{"compound": "RbTaV2O8", "space_group": "Pnma", "method": "DFT (r2SCAN)", "mean atoms-in-molecules (AIM) charge on Rb [e]": 0.91, "mean atoms-in-molecules (AIM) charge on Ta [e]": 3.10, "mean atoms-in-molecules (AIM) charge on V [e]": 2.28, "mean atoms-in-molecules (AIM) charge on O [e]": -1.07}
{"compound": "Cd3ZnSe4", "space_group": "P-43m", "method": "r²SCAN+rVV10", "mean atoms-in-molecules (AIM) charge on Cd [e]": 0.81, "mean atoms-in-molecules (AIM) charge on Zn [e]": 0.84, "mean atoms-in-molecules (AIM) charge on Se [e]": -0.81}
{"compound": "Cu4In3AlSe8", "space_group": "P1", "method": "DFT (r2SCAN)", "mean atoms-in-molecules (AIM) charge on Cu [e]": 0.42, "mean atoms-in-molecules (AIM) charge on In [e]": 1.11, "mean atoms-in-molecules (AIM) charge on Al [e]": 2.19, "mean atoms-in-molecules (AIM) charge on Se [e]": -0.90}
{"compound": "MgPd3Al9", "space_group": "C2/m", "method": "DFT (r2SCAN)", "mean atoms-in-molecules (AIM) charge on Mg [e]": 1.62, "mean atoms-in-molecules (AIM) charge on Pd [e]": -2.71, "mean atoms-in-molecules (AIM) charge on Al [e]": 0.72}
{"compound": "HoNi2B2", "space_group": "C2/c", "method": "DFT (r2SCAN)", "mean atoms-in-molecules (AIM) charge on Ho [e]": 1.68, "mean atoms-in-molecules (AIM) charge on Ni [e]": -0.31, "mean atoms-in-molecules (AIM) charge on B [e]": -0.53}
{"compound": "Zr5Ga2Sn", "space_group": "I4/mcm", "method": "DFT (r2SCAN)", "mean atoms-in-molecules (AIM) charge on Zr [e]": 1.06, "mean atoms-in-molecules (AIM) charge on Ga [e]": -1.66, "mean atoms-in-molecules (AIM) charge on Sn [e]": -1.96}
{"compound": "NaAg3TiS4", "space_group": "P-43m", "method": "DFT (r2SCAN)", "mean atoms-in-molecules (AIM) charge on Na [e]": 0.90, "mean atoms-in-molecules (AIM) charge on Ag [e]": 0.37, "mean atoms-in-molecules (AIM) charge on Ti [e]": 1.73, "mean atoms-in-molecules (AIM) charge on S [e]": -0.94}
{"compound": "PaVI6", "space_group": "P-31m", "method": "r²SCAN+U+rVV10", "mean atoms-in-molecules (AIM) charge on Pa [e]": 2.06, "mean atoms-in-molecules (AIM) charge on V [e]": 1.22, "mean atoms-in-molecules (AIM) charge on I [e]": -0.55}
{"compound": "C22H14BrN3", "space_group": "Cc", "method": "r²SCAN+rVV10", "mean atoms-in-molecules (AIM) charge on C [e]": 0.11, "mean atoms-in-molecules (AIM) charge on H [e]": 0.12, "mean atoms-in-molecules (AIM) charge on N [e]": -1.29, "mean atoms-in-molecules (AIM) charge on Br [e]": -0.08}
{"compound": "VMoCr14", "space_group": "Cmmm", "method": "DFT (r2SCAN)", "mean atoms-in-molecules (AIM) charge on V [e]": 0.54, "mean atoms-in-molecules (AIM) charge on Mo [e]": -0.55, "mean atoms-in-molecules (AIM) charge on Cr [e]": 0.00}
{"compound": "PbInNpCl6", "space_group": "P-31c", "method": "r²SCAN+U", "mean atoms-in-molecules (AIM) charge on Pb [e]": 1.34, "mean atoms-in-molecules (AIM) charge on In [e]": 0.85, "mean atoms-in-molecules (AIM) charge on Np [e]": 2.11, "mean atoms-in-molecules (AIM) charge on Cl [e]": -0.72}
{"compound": "Au2AsTe", "space_group": "Cm", "method": "r²SCAN+rVV10", "mean atoms-in-molecules (AIM) charge on Au [e]": -0.19, "mean atoms-in-molecules (AIM) charge on As [e]": 0.16, "mean atoms-in-molecules (AIM) charge on Te [e]": 0.21}
{"compound": "Li3Mn2TiSe6", "space_group": "C2/m", "method": "DFT (r2SCAN)", "mean atoms-in-molecules (AIM) charge on Li [e]": 0.90, "mean atoms-in-molecules (AIM) charge on Mn [e]": 1.21, "mean atoms-in-molecules (AIM) charge on Ti [e]": 1.78, "mean atoms-in-molecules (AIM) charge on Se [e]": -1.15}
{"compound": "AcCuGa6", "space_group": "P4/mmm", "method": "DFT (r2SCAN)", "mean atoms-in-molecules (AIM) charge on Ac [e]": 1.61, "mean atoms-in-molecules (AIM) charge on Cu [e]": -0.37, "mean atoms-in-molecules (AIM) charge on Ga [e]": -0.21}
{"compound": "Y2IrPt3Ga4", "space_group": "P-4m2", "method": "DFT (r2SCAN)", "mean atoms-in-molecules (AIM) charge on Y [e]": 1.86, "mean atoms-in-molecules (AIM) charge on Ir [e]": -1.05, "mean atoms-in-molecules (AIM) charge on Pt [e]": -1.49, "mean atoms-in-molecules (AIM) charge on Ga [e]": 0.45}
{"compound": "Ag4InGa2", "space_group": "Cmmm", "method": "DFT (r2SCAN)", "mean atoms-in-molecules (AIM) charge on Ag [e]": -0.17, "mean atoms-in-molecules (AIM) charge on In [e]": 0.28, "mean atoms-in-molecules (AIM) charge on Ga [e]": 0.20}